LDA run on ZnRa2TeO6 (Fm-3m, No. 225) finished: bulk modulus B = 137 GPa